Computed values

ordered Ge$_{0.75}$Si$_{0.25}$ (space group P3m1, no. 156) / PBE0 / calculated smallest direct gap 1.346 eV
NbW$_2$Mo$_2$Si$_{10}$ (space group Fmmm, no. 69), under biaxial strain of +0.8% in the (100) plane / DFT (PBEsol) / lattice constant a 4.528 Å / lattice constant b 7.950 Å / lattice constant c 22.86 Å / density 7.532 g/cm³ / mean distance to the nearest neighbour 2.618 Å / shortest distance from Mo to its first shell of neighbours 2.617 Å